Simulation summary

NiTi(PO4)2 (P2_1/c) / r2SCAN+U / relative volume change on filling with lithium: 1.9 % / average Li insertion potential vs. Li metal: 2.76 V / decomposition energy after filling with lithium (negative if stable): 54 meV/atom / lithium uptake in atoms per formula unit: 0.5 / average binding energy per Li atom in the voids: 2.76 eV